DFT results

With r2SCAN+rVV10, we obtain for SnGeSb<sub>2</sub>Te<sub>2</sub> [No. 156] a mean atomic volume of 30.1 Å³/atom.